DFT results

compound  case  method  remark  result
amorphous InGaZnO4 (cooled at 3 K/ps)  O atom (bonded to 2 In and 1 Zn; 3.19 Å from the defect) at interstitial H (charge +1; as a hydroxyl; nearest metals Ga at 2.3 Å, Ga at 2.7 Å, In at 2.8 Å, Zn at 2.9 Å and In at 3.0 Å)  LAK on r2SCAN geometries  such values missed their lab check; a learned potential made the glass; includes a lasting rearrangement of the glass  nuclear quadrupole coupling constant C_Q of ¹⁷O 4.63 MHz
low quartz (SiO2)  phosphorus–arsenic defect pair (P_{Si}–As_{Si}), charge +1, spin 1/2, about C1 symmetry, nucleus: O with 1 P at 1.52 Å and 1 As at 2.01 Å, 2.01 Å from the atom with the most spin  PBEsol on HSE06 geometries  this charge is never the stable one  a_iso(¹⁷O) -144 MHz; b(¹⁷O) in A∥ = a + 2b -35.3 MHz; CQ(¹⁷O) -5.67 MHz; net spin within the atom's Voronoi cell 0.220 electrons
m-HfO2  tantalum atom occupying a hafnium lattice site, net spin 0 μB at charge +1 and 1 μB at charge 0  DD-r2SCAN  such values missed their lab check  luminescence band width at 0 K for capture of an electron by the defect with charge +1 0.55 eV
clean Mo(110)  Si atom (bonded to 4 Cl) of intact adsorbed SiCl4, coverage 0.89 per nm²  r2SCAN+rVV10  at best metastable, as a reacted form is lower  shortest Si-Cl bond distance 2.02 Å; largest bonded Si–Cl distance 2.05 Å; height z (z = 0 at the top heavy atom of the adsorbate-free surface) 3.5 Å